formula; space group; functional; mean atomic volume [Å³/atom]
LaZn2GeC; Cmcm; optPBE-vdW; 18